{"formula": "Ti-doped monoclinic ZrO2 (P21/c) with 12.5% of cation sites substituted", "case": "coherent with the (111) plane of the polar phase at +2% biaxial strain, in its own most stable orientation, one SQS supercell (Zr28Ti4O64)", "xc": "HSE06 on r2SCAN+rVV10 geometries", "remark": "not checked against measurements; the polar phase is strongly distorted", "top of the occupied states relative to that of the polar orthorhombic Pca2_1 film, anion-aligned [eV]": -0.05, "conduction-band offset relative to the polar Pca21 film (anion-aligned) [eV]": -0.06}
{"formula": "HfO2:Ti (Pca2₁, Ti on 6.25% of cation sites)", "case": "coherent with the (111) plane of the polar phase at -2% biaxial strain, in its own most stable orientation, one SQS supercell (Hf30Ti2O64)", "xc": "HSE06 on r2SCAN+rVV10 geometries", "remark": "not checked against measurements", "top of the occupied states relative to that of the polar orthorhombic Pca2_1 film, anion-aligned [eV]": 0.00, "conduction-band offset relative to the polar Pca21 film (anion-aligned) [eV]": 0.00}
{"formula": "HfO2 in the tetragonal P42/nmc structure with Y replacing 6.25% of the cations, charge-balanced by vacancies on 1.56% of the O sites", "case": "coherent with the (111) plane of the polar phase at +3% biaxial strain, in its own most stable orientation, one SQS supercell (Hf30Y2O63)", "xc": "HSE06 on r2SCAN+rVV10 geometries", "remark": "not checked against measurements; the tetragonal cell is distorted, and is tetragonal only on average", "top of the occupied states relative to that of the polar orthorhombic Pca2_1 film, anion-aligned [eV]": -0.05, "conduction-band offset relative to the polar Pca21 film (anion-aligned) [eV]": 0.74}
{"formula": "ZrO2:La (12.5 cat%) in the monoclinic P21/c phase with compensating V_O on 3.12% of sites", "case": "coherent with the (001) plane of the polar phase at 0% biaxial strain, in its own most stable orientation, one SQS supercell (Zr28La4O62)", "xc": "HSE06 on r2SCAN+rVV10 geometries", "remark": "not checked against measurements; the polar phase is strongly distorted", "top of the occupied states relative to that of the polar orthorhombic Pca2_1 film, anion-aligned [eV]": -0.11, "conduction-band offset relative to the polar Pca21 film (anion-aligned) [eV]": -0.14}
{"formula": "HfO2:Sc (6.25 cat%) in the monoclinic P21/c phase with compensating V_O on 1.56% of sites", "case": "coherent with the (111) plane of the polar phase at 0% biaxial strain, in its own most stable orientation, one SQS supercell (Hf30Sc2O63)", "xc": "HSE06 on r2SCAN+rVV10 geometries", "remark": "not checked against measurements; the monoclinic phase is strongly distorted", "top of the occupied states relative to that of the polar orthorhombic Pca2_1 film, anion-aligned [eV]": -0.13, "conduction-band offset relative to the polar Pca21 film (anion-aligned) [eV]": 0.18}
{"formula": "Pca2₁ Hf0.5Zr0.5O2 with 3.12% Sr on cation sites, compensated by vacancies on 1.56% of O sites", "case": "coherent with the (001) plane of the polar phase at -1% biaxial strain, in its own most stable orientation, one SQS supercell (Zr16Hf15SrO63)", "xc": "HSE06 on r2SCAN+rVV10 geometries", "remark": "not checked against measurements", "top of the occupied states relative to that of the polar orthorhombic Pca2_1 film, anion-aligned [eV]": 0.00, "conduction-band offset relative to the polar Pca21 film (anion-aligned) [eV]": 0.00}
{"formula": "Pca2₁ HfO2 with 6.25% Sr on cation sites, compensated by vacancies on 3.12% of O sites", "case": "coherent with the (001) plane of the polar phase at 0% biaxial strain, in its own most stable orientation, one SQS supercell (Hf30Sr2O62)", "xc": "HSE06 on r2SCAN+rVV10 geometries", "remark": "not checked against measurements", "top of the occupied states relative to that of the polar orthorhombic Pca2_1 film, anion-aligned [eV]": 0.00, "conduction-band offset relative to the polar Pca21 film (anion-aligned) [eV]": 0.00}
{"formula": "tetragonal (P42/nmc) ZrO2 with Sn on 6.25% of the cation sites", "case": "clamped to the polar phase's (001) plane at -2% biaxial strain, in its own lowest orientation, one quasi-random Zr30Sn2O64 cell", "xc": "HSE06 on r2SCAN+rVV10 geometries", "remark": "not checked against measurements", "top of the occupied states relative to that of the polar orthorhombic Pca2_1 film, anion-aligned [eV]": -0.11, "conduction-band offset relative to the polar Pca21 film (anion-aligned) [eV]": 0.14}
{"formula": "antipolar orthorhombic (Pbca) HfO2 with Sn on 6.25% of the cation sites", "case": "clamped to the polar phase's (111) plane at -2% biaxial strain, in its own lowest orientation, one quasi-random Hf30Sn2O64 cell", "xc": "HSE06 on r2SCAN+rVV10 geometries", "remark": "not checked against measurements", "top of the occupied states relative to that of the polar orthorhombic Pca2_1 film, anion-aligned [eV]": -0.13, "conduction-band offset relative to the polar Pca21 film (anion-aligned) [eV]": -0.06}
{"formula": "Ce-doped tetragonal ZrO2 (P42/nmc) with 12.5% of the cation sites substituted", "case": "coherent with the (111) plane of the polar phase at 0% biaxial strain, in its own most stable orientation, one SQS supercell (Zr28Ce4O64)", "xc": "HSE06 on r2SCAN+rVV10 geometries", "remark": "not checked against measurements", "top of the occupied states relative to that of the polar orthorhombic Pca2_1 film, anion-aligned [eV]": -0.18, "conduction-band offset relative to the polar Pca21 film (anion-aligned) [eV]": 0.08}
{"formula": "Pca2₁ HfO2 with 6.25% Ba on cation sites, compensated by vacancies on 3.12% of O sites", "case": "coherent with the (001) plane of the polar phase at +2% biaxial strain, in its own most stable orientation, one SQS supercell (Hf30Ba2O62)", "xc": "HSE06 on r2SCAN+rVV10 geometries", "remark": "not checked against measurements", "top of the occupied states relative to that of the polar orthorhombic Pca2_1 film, anion-aligned [eV]": -0.02, "conduction-band offset relative to the polar Pca21 film (anion-aligned) [eV]": 0.11}
{"formula": "ZrO2:Er (6.25 cat%) in the monoclinic P21/c phase with compensating V_O on 1.56% of sites", "case": "coherent with the (001) plane of the polar phase at 0% biaxial strain, in its own most stable orientation, one SQS supercell (Zr30Er2O63)", "xc": "HSE06 on r2SCAN+rVV10 geometries", "remark": "not checked against measurements; 4f levels left out", "top of the occupied states relative to that of the polar orthorhombic Pca2_1 film, anion-aligned [eV]": -0.09, "conduction-band offset relative to the polar Pca21 film (anion-aligned) [eV]": 0.23}